orthorhombic ScAlGe (Cmcm, #63) by DFT-HSE06 -> calculated energy band gap 0.00 eV
SiGeS2Se2 (P21) by rVV10 -> calculated energy band gap 2.09 eV
TiWO3 (C2/m), (001) surface, 13.3 Å film by DFT-HSE06 -> calculated energy band gap 0.00 eV
orthorhombic NiTi (Pnma, #62), (001) surface, thickness t = 10.1 Å by HSEsol -> calculated energy band gap 0.00 eV; vs measured: bulk NiTi (austenite, Pm-3m): band gap = 0 eV (metallic, no gap)